| formula | symmetry | case | functional | remark | E_form [eV] |
|---|---|---|---|---|---|
| Mo5RuAgAl | Pmm2 | neutral molybdenum antisite on the silver site, 32-atom cell, from the pure elements | DFT-PBEsol | - | -1.02 |
| Nb4Mn3Fe | Pmmm | neutral hydrogen interstitial, 32-atom cell, from the pure elements | DFT-r2SCAN | - | -0.06 |
| B33 HfPt | Cmcm | neutral Hf vacancy, 24-atom cell, Hf-rich | DFT-HSE06 | doubtful: it includes the strain energy of another functional's geometry | 4.26 |
| La8PtAs3Te4 | R-3m | neutral Te vacancy (site 2 of 2), 32-atom cell, from the pure elements | DFT-PBEsol | - | 3.94 |
| Sr2TlInI6 | R3 | neutral strontium monovacancy (site 2 of 2), 30-atom cell, from the pure elements | PET-OMat-S (machine-learned potential) | - | 4.93 |
| Nb2Mo2S7Se | Pm | neutral sulfur monovacancy (site 6 of 7), 24-atom cell, from the pure elements | PET-OMAD-S (machine-learned potential) | doubtful: it includes the strain energy of another functional's geometry | 3.26 |
| Cs2PtCl2Br2 | Pmm2 | neutral Pt-on-Br antisite, 28-atom cell, from the pure elements | SevenNet-0 (machine-learned potential) | - | 4.83 |
| Pt5NiCu6 | Immm | neutral Pt vacancy (site 3 of 3), 36-atom cell, from the pure elements | PET-OMat-S (machine-learned potential) | - | 1.40 |
| Hf4ZrSTe9 | - | neutral hafnium monovacancy (site 2 of 4) in a sheet, 30-atom cell, from the pure elements | rev-vdW-DF2 | doubtful: it includes the strain energy of another functional's geometry | 4.17 |
| RbMnAs | P4/nmm | neutral arsenic monovacancy, 24-atom cell, from the pure elements | DFT-PBEsol | doubtful: this method may have relaxed the cell to another structure than the given one | 3.20 |
| Hg5O4Cl2 | Ibam | neutral Hg vacancy (site 1 of 3), 44-atom cell, from the pure elements | DFT-HSE06 | doubtful: it includes the strain energy of another functional's geometry | 4.46 |
| CoCr2SSe3 | P1 | neutral selenium monovacancy (site 3 of 3), 28-atom cell, from the pure elements | DFT-HSE06 | doubtful: it includes the strain energy of another functional's geometry | 1.92 |